Calculated properties

DFT (r2SCAN) run on intermetallic Sr2NiRh3Ga4 (space group P-4m2, no. 115) finished: Sr 4d contribution to N(E_F) in states per eV per Sr atom = 0.30, Ni 3d contribution to N(E_F) in states per eV per Ni atom = 0.27, Rh 4d contribution to N(E_F) in states per eV per Rh atom = 0.38, Ga 4s contribution to N(E_F) in states per eV per Ga atom = 0.057, Ga 4p contribution to N(E_F) in states per eV per Ga atom = 0.36
DFT (r2SCAN) run on uranium manganese phosphide (U2Mn12P7) (space group P-6, no. 174) finished: U 6d contribution to N(E_F) in states per eV per U atom = 0.56, U 5f contribution to N(E_F) in states per eV per U atom = 1.94, Mn 3d contribution to N(E_F) in states per eV per Mn atom = 0.64, P 3p contribution to N(E_F) in states per eV per P atom = 0.12
DFT (r2SCAN) run on La2PdGa3Al4 (space group P-4m2) finished: La 5d contribution to N(E_F) in states per eV per La atom = 0.59, La 4f contribution to N(E_F) in states per eV per La atom = 0.094, Pd 4d contribution to N(E_F) in states per eV per Pd atom = 0.19, Ga 4s contribution to N(E_F) in states per eV per Ga atom = 0.029, Ga 4p contribution to N(E_F) in states per eV per Ga atom = 0.19, Al 3p contribution to N(E_F) in states per eV per Al atom = 0.22
DFT (r2SCAN) run on intermetallic Ba2In4Ga3Al (space group P-4m2, no. 115) finished: Ba 5d contribution to N(E_F) in states per eV per Ba atom = 0.18, In 5s contribution to N(E_F) in states per eV per In atom = 0.048, In 5p contribution to N(E_F) in states per eV per In atom = 0.18, Ga 4s contribution to N(E_F) in states per eV per Ga atom = 0.033, Ga 4p contribution to N(E_F) in states per eV per Ga atom = 0.21, Al 3p contribution to N(E_F) in states per eV per Al atom = 0.17
DFT (r2SCAN) run on hafnium rhodium silicide (Hf3Rh4Si4) (space group Immm, no. 71) finished: Hf 5d contribution to N(E_F) in states per eV per Hf atom = 0.60, Rh 4d contribution to N(E_F) in states per eV per Rh atom = 0.44, Si 3p contribution to N(E_F) in states per eV per Si atom = 0.27
DFT (r2SCAN) run on intermetallic Hf8Co3Cu (space group C222, no. 21) finished: Hf 5d contribution to N(E_F) in states per eV per Hf atom = 0.78, Co 3d contribution to N(E_F) in states per eV per Co atom = 0.60, Cu 3d contribution to N(E_F) in states per eV per Cu atom = 0.13
r2SCAN+rVV10 run on EuUTe4 (space group Imm2) finished: Eu 5d contribution to N(E_F) in states per eV per Eu atom = 0.10, Eu 4f contribution to N(E_F) in states per eV per Eu atom = 3.43, U 6d contribution to N(E_F) in states per eV per U atom = 0.062, U 5f contribution to N(E_F) in states per eV per U atom = 0.41, Te 5s contribution to N(E_F) in states per eV per Te atom = 0.008, Te 5p contribution to N(E_F) in states per eV per Te atom = 0.22
DFT (r2SCAN) run on La5Ir2Sn (space group I4/mcm) finished: La 5d contribution to N(E_F) in states per eV per La atom = 0.94, La 4f contribution to N(E_F) in states per eV per La atom = 0.093, Ir 5d contribution to N(E_F) in states per eV per Ir atom = 0.26, Sn 5s contribution to N(E_F) in states per eV per Sn atom = 0.031, Sn 5p contribution to N(E_F) in states per eV per Sn atom = 0.32
DFT (r2SCAN) run on ZrAgInSn (space group Pmmm) finished: Zr 4d contribution to N(E_F) in states per eV per Zr atom = 0.75, Ag 4d contribution to N(E_F) in states per eV per Ag atom = 0.040, In 5s contribution to N(E_F) in states per eV per In atom = 0.065, In 5p contribution to N(E_F) in states per eV per In atom = 0.20, Sn 5s contribution to N(E_F) in states per eV per Sn atom = 0.051, Sn 5p contribution to N(E_F) in states per eV per Sn atom = 0.18
DFT (r2SCAN) run on BaPt2AlSn (space group P21/m) finished: Ba 5d contribution to N(E_F) in states per eV per Ba atom = 0.64, Pt 5d contribution to N(E_F) in states per eV per Pt atom = 0.31, Al 3p contribution to N(E_F) in states per eV per Al atom = 0.88, Sn 5s contribution to N(E_F) in states per eV per Sn atom = 0.065, Sn 5p contribution to N(E_F) in states per eV per Sn atom = 0.57
DFT (r2SCAN) run on Ca2MgZn4Ga3 (space group P-4m2) finished: Ca 3d contribution to N(E_F) in states per eV per Ca atom = 0.43, Zn 3d contribution to N(E_F) in states per eV per Zn atom = 0.013, Ga 4s contribution to N(E_F) in states per eV per Ga atom = 0.026, Ga 4p contribution to N(E_F) in states per eV per Ga atom = 0.62
DFT (r2SCAN) run on CaLaMg4 (space group Imm2) finished: Ca 3d contribution to N(E_F) in states per eV per Ca atom = 0.80, La 5d contribution to N(E_F) in states per eV per La atom = 2.25, La 4f contribution to N(E_F) in states per eV per La atom = 0.13
DFT (r2SCAN) run on intermetallic Zr2Co3Zn (space group R-3m, no. 166) finished: Zr 4d contribution to N(E_F) in states per eV per Zr atom = 1.29, Co 3d contribution to N(E_F) in states per eV per Co atom = 0.87, Zn 3d contribution to N(E_F) in states per eV per Zn atom = 0.028
DFT (r2SCAN) run on Ag2CuGaS4 (space group I-4) finished: Ag 4d contribution to N(E_F) in states per eV per Ag atom = 0.51, Cu 3d contribution to N(E_F) in states per eV per Cu atom = 1.07, Ga 4s contribution to N(E_F) in states per eV per Ga atom = 0.011, Ga 4p contribution to N(E_F) in states per eV per Ga atom = 0.050, S 3p contribution to N(E_F) in states per eV per S atom = 1.03
DFT (r2SCAN) run on titanium manganese boride (Ti3MnB4) (space group Pmmm, no. 47) finished: Ti 3d contribution to N(E_F) in states per eV per Ti atom = 0.35, Mn 3d contribution to N(E_F) in states per eV per Mn atom = 0.71, B 2p contribution to N(E_F) in states per eV per B atom = 0.057
r2SCAN+rVV10 run on lanthanum nickel selenide (La2NiSe) (space group Cmcm, no. 63) finished: La 5d contribution to N(E_F) in states per eV per La atom = 0.79, La 4f contribution to N(E_F) in states per eV per La atom = 0.089, Ni 3d contribution to N(E_F) in states per eV per Ni atom = 0.29, Se 4p contribution to N(E_F) in states per eV per Se atom = 0.045
DFT (r2SCAN) run on intermetallic VMn2Pd5 (space group Pbam, no. 55) finished: V 3d contribution to N(E_F) in states per eV per V atom = 1.79, Mn 3d contribution to N(E_F) in states per eV per Mn atom = 0.29, Pd 4d contribution to N(E_F) in states per eV per Pd atom = 0.30
DFT (r2SCAN) run on hafnium nitride (Hf4N3) (space group C2/m, no. 12) finished: Hf 5d contribution to N(E_F) in states per eV per Hf atom = 0.50, N 2p contribution to N(E_F) in states per eV per N atom = 0.13
DFT (r2SCAN) run on MgZr8 (space group I4/mmm) finished: Zr 4d contribution to N(E_F) in states per eV per Zr atom = 0.91
DFT (r2SCAN) run on Cu3ZnGe (space group R-3m) finished: Cu 3d contribution to N(E_F) in states per eV per Cu atom = 0.081, Zn 3d contribution to N(E_F) in states per eV per Zn atom = 0.004, Ge 4s contribution to N(E_F) in states per eV per Ge atom = 0.047, Ge 4p contribution to N(E_F) in states per eV per Ge atom = 0.35
DFT (r2SCAN) run on WMoBe4 (space group P-3m1) finished: W 5d contribution to N(E_F) in states per eV per W atom = 0.49, Mo 4d contribution to N(E_F) in states per eV per Mo atom = 0.54
DFT (r2SCAN) run on Y4GaCTe (space group Cmcm, no. 63) finished: Y 4d contribution to N(E_F) in states per eV per Y atom = 0.82, Ga 4s contribution to N(E_F) in states per eV per Ga atom = 0.012, Ga 4p contribution to N(E_F) in states per eV per Ga atom = 0.22, C 2p contribution to N(E_F) in states per eV per C atom = 0.11, Te 5s contribution to N(E_F) in states per eV per Te atom = 0.012, Te 5p contribution to N(E_F) in states per eV per Te atom = 0.040
DFT (r2SCAN) run on intermetallic CaIrGa (space group Imma, no. 74) finished: Ca 3d contribution to N(E_F) in states per eV per Ca atom = 0.23, Ir 5d contribution to N(E_F) in states per eV per Ir atom = 0.53, Ga 4s contribution to N(E_F) in states per eV per Ga atom = 0.040, Ga 4p contribution to N(E_F) in states per eV per Ga atom = 0.35
DFT (r2SCAN) run on intermetallic CaLa6Rh4 (space group P1, no. 1) finished: Ca 3d contribution to N(E_F) in states per eV per Ca atom = 0.32, La 5d contribution to N(E_F) in states per eV per La atom = 0.75, La 4f contribution to N(E_F) in states per eV per La atom = 0.069, Rh 4d contribution to N(E_F) in states per eV per Rh atom = 0.18
DFT (r2SCAN) run on intermetallic La5Pd2In (space group I4/mcm, no. 140) finished: La 5d contribution to N(E_F) in states per eV per La atom = 0.91, La 4f contribution to N(E_F) in states per eV per La atom = 0.094, Pd 4d contribution to N(E_F) in states per eV per Pd atom = 0.13, In 5s contribution to N(E_F) in states per eV per In atom = 0.032, In 5p contribution to N(E_F) in states per eV per In atom = 0.52
DFT (r2SCAN) run on intermetallic Ba5Au3 (space group I4/mcm, no. 140) finished: Ba 5d contribution to N(E_F) in states per eV per Ba atom = 0.79, Au 5d contribution to N(E_F) in states per eV per Au atom = 0.033
DFT (r2SCAN) run on intermetallic HfTiIrCu (space group F-43m, no. 216) finished: Hf 5d contribution to N(E_F) in states per eV per Hf atom = 0.71, Ti 3d contribution to N(E_F) in states per eV per Ti atom = 1.54, Ir 5d contribution to N(E_F) in states per eV per Ir atom = 0.37, Cu 3d contribution to N(E_F) in states per eV per Cu atom = 0.19
DFT (r2SCAN) run on intermetallic V7Ru (space group Im-3m, no. 229) finished: V 3d contribution to N(E_F) in states per eV per V atom = 1.20, Ru 4d contribution to N(E_F) in states per eV per Ru atom = 0.37
r2SCAN+rVV10 run on Na2CeThTe4 (space group P2/m) finished: Ce 5d contribution to N(E_F) in states per eV per Ce atom = 0.85, Ce 4f contribution to N(E_F) in states per eV per Ce atom = 1.94, Th 6d contribution to N(E_F) in states per eV per Th atom = 1.73, Th 5f contribution to N(E_F) in states per eV per Th atom = 0.32, Te 5s contribution to N(E_F) in states per eV per Te atom = 0.004, Te 5p contribution to N(E_F) in states per eV per Te atom = 0.085
DFT (r2SCAN) run on yttrium titanium arsenide (YTiAs) (space group P4/nmm, no. 129) finished: Y 4d contribution to N(E_F) in states per eV per Y atom = 0.62, Ti 3d contribution to N(E_F) in states per eV per Ti atom = 0.86, As 4s contribution to N(E_F) in states per eV per As atom = 0.005, As 4p contribution to N(E_F) in states per eV per As atom = 0.036
DFT (r2SCAN) run on potassium strontium rhenium hydride (KSrReH9) (space group Pnma, no. 62) finished: Sr 4d contribution to N(E_F) in states per eV per Sr atom = 0.52, Re 5d contribution to N(E_F) in states per eV per Re atom = 0.50, H 1s contribution to N(E_F) in states per eV per H atom = 0.033
DFT (r2SCAN) run on intermetallic NbCoRhIn (space group F-43m, no. 216) finished: Nb 4d contribution to N(E_F) in states per eV per Nb atom = 0.29, Co 3d contribution to N(E_F) in states per eV per Co atom = 0.099, Rh 4d contribution to N(E_F) in states per eV per Rh atom = 0.090, In 5s contribution to N(E_F) in states per eV per In atom = 0.001, In 5p contribution to N(E_F) in states per eV per In atom = 0.045